First-principles data

YBi2O4Cl in P4/mmm | r²SCAN | frequency of ²⁰⁹Bi's highest NQR line: 44.6 MHz
CsK4Bi2 in #166 | r2SCAN+rVV10 | frequency of ²⁰⁹Bi's highest NQR line: 180.41 MHz
Rb4KBi2 in #166 | r2SCAN+rVV10 | frequency of ²⁰⁹Bi's highest NQR line: 171.74 MHz
Bi2GeTe4 in #166 | r2SCAN+rVV10 | frequency of ²⁰⁹Bi's highest NQR line: 3.69 MHz
BiSbBr2 in #12 | r2SCAN+D4 | frequency of ²⁰⁹Bi's highest NQR line: 234.9 MHz